r2SCAN run on BiSnSbTe4, ultrathin sheet (remark: doubtful) finished: ionization potential = 4.87 eV
PBE run on B2NP (R3m), +2% biaxial strain in the (0001) plane finished: E_strain = 10.84 meV per atom, average in-plane stress (tensile positive) = 9.415 GPa